Calculated properties

When CsGaSO3Cl3F (P1) is calculated with HSE06, the computed band gap is 6.25 eV.